Compound, System, Theory, Remark, Result
"heavily As-doped γ-InSe (R3m), [As] = 5.3×10²⁰ cm⁻³ (3.12% of Se sites)", "layered bulk, q = 0 dopants in a periodic supercell, site adjacent to 3 In on the −z side of its layer, cell fixed at the host r2SCAN+rVV10 lattice, dopant site 3m, spin-orbit coupling not included", HSE06 on r2SCAN+rVV10 geometries, not checked against measurements, calculated forbidden energy gap of the dopant-free host 1.118 eV
amorphous form of Ga2O3, "O atom (bonded to 3 Ga at 1.85 to 1.86 Å), no defects, quench #7", DFT (r2SCAN), such values missed their lab check; a learned potential made the glass, ¹⁷O quadrupolar coupling constant C_Q 3.66 MHz; EFG asymmetry parameter η 0.66
gaseous Ru(cod)(CO)2, "name: dicarbonyl(1,5-cyclooctadiene)ruthenium", G0W0@ωB97X-D3(BJ)//ωB97X-D3(BJ), not checked against measurements, "binding energy of occupied level 1 counted down from the HOMO, degenerate levels counted once 7.4 eV; binding energy of occupied level 2 counted down from the HOMO, degenerate levels counted once 7.5 eV; binding energy of occupied level 3 counted down from the HOMO, degenerate levels counted once 8.2 eV; binding energy of occupied level 4 counted down from the HOMO, degenerate levels counted once 8.7 eV; binding energy of occupied level 5 counted down from the HOMO, degenerate levels counted once 9.6 eV; binding energy of occupied level 6 counted down from the HOMO, degenerate levels counted once 10.2 eV"
"InAlP2:Ge (P-4m2, [Ge] = 6.8×10²⁰ cm⁻³, 6.25% of Al sites)", "chemically ordered alloy, periodic neutral impurities, r2SCAN lattice of the undoped host, spin-orbit coupling neglected", DFT (r2SCAN), not checked against measurements, calculated mean energy of the majority-spin Ge s level in the gap above the valence band edge 1.54 eV; calculated bottom of the majority-spin Ge s level in the gap above the valence band edge 1.39 eV; calculated maximum energy of the majority-spin Ge s-derived gap states above the VBM 1.64 eV; occupation of the in-gap Ge s level in the majority-spin channel 98 %; Ge weight of the majority-spin Ge s gap level 28 %